DFT results

[MS-B86bl] CaPS3 [C2/m], sheet, 2 layers: spectral absorptance of the suspended film at a wavelength of 589 nm = 0.000 %, spectral absorptance of the suspended film at a wavelength of 193 nm = 23.54 %